{"formula": "Ga_Si point defect close to the interface of amorphous SiO2 on amorphous InGaZnO4", "case": "0.3 Å from interface 2 in a-SiO2, coordinated by 4 O", "xc": "HISS", "remark": "one site in one model; shallow levels aren't counted", "equilibrium trap charge state with EF at Ev of a-InGaZnO4 [e]": 1, "charge state of lowest formation energy at the conduction band minimum of amorphous InGaZnO4 [e]": -1}